r2SCAN+rVV10 gives Zr2GeTe (No. 194) a density of 7.06 g/cc, an E_compound − E_competing phases of -26 meV per atom, a cohesion energy of 5.65 eV per atom and a D(EF) of 0.28 per eV per atom.

Meep, on r2SCAN gives Ba2GdO4 (No. 139) an image contrast of the mask's dense lines of 100 % and a reticle-induced offset in best focus between two pitches of 15.2 nm.

r2SCAN, for the best-conducting or the mean polarisation gives ScNiSi (Pnma) (remark: above a zero of ε1 at 1.21 eV that is too damped to count) a lowest plasmon energy ħω_p (highest-conductivity or averaged polarization) of 16.91 eV.

Boltzmann equation in r2SCAN, with Nb's mass set to 180.9 gives SrNb4O10 (P1) (temperature: 300, mass of: Nb, mass: 180.9) a share of κ_lat due to interband phonon tunnelling at room temperature (r2SCAN, Boltzmann equation, mass substitution on one element) of 11.80 %, a four-phonon contribution to the total scattering rate of heat-carrying phonons at room temperature with one element's mass modified (BTE, r2SCAN) of 3.5 %, a phonon mean free path at 50% cumulative lattice thermal conductivity at room temperature (BTE, r2SCAN, one element's mass changed) of 33.0 nm, a BTE-calculated LTC along the a axis at room temperature using r2SCAN with one element assigned a different mass of 3.77 W/m·K, a b-axis lattice thermal conductivity at room temperature (BTE, r2SCAN) with the atomic mass of one element changed of 3.69 W/m·K and a phonon thermal conductivity in the c direction at room temperature from the BTE with r2SCAN force constants and one element assigned a different mass of 2.57 W/m·K.